{"compound": "SrCdSbBr", "space_group": "P-3m1", "method": "HSE06+D3", "calculated band gap [eV]": 1.3}
{"compound": "As4Te3S3", "space_group": "#11", "method": "r2SCAN+rVV10", "calculated band gap [eV]": 0.0}
{"compound": "AgYTe2", "space_group": "#156", "method": "HSE", "calculated band gap [eV]": 1.7}
{"compound": "TiSb2O6", "space_group": "P3", "method": "HSE", "calculated band gap [eV]": 2.8}
{"compound": "Tl2(C3H6)(B12H12)", "space_group": "#1", "method": "HSE", "calculated band gap [eV]": 5.5}
{"compound": "Mg4P2Te", "space_group": "#119", "method": "HSE", "calculated band gap [eV]": 2.5}
{"compound": "Na2GeSeCl2", "space_group": "#11", "method": "HSE", "calculated band gap [eV]": 1.0}
{"compound": "Mn3SeS2", "space_group": "#194", "method": "HSE", "calculated band gap [eV]": 2.4}
{"compound": "Li2GeTe2", "space_group": "Pmn21", "system": "start: r²SCAN", "method": "GW (G₀W₀@r2SCAN)", "calculated band gap [eV]": 1.3}
{"compound": "K2NiF4-type Ca2GeO4", "method": "HSE", "calculated band gap [eV]": 5.1}
{"compound": "GaTeI", "space_group": "#14", "method": "G0W0 with spin-orbit coupling", "calculated band gap [eV]": 2.4}
{"compound": "SrLaON", "space_group": "#109", "method": "GW (G₀W₀@r2SCAN)", "calculated band gap [eV]": 1.9}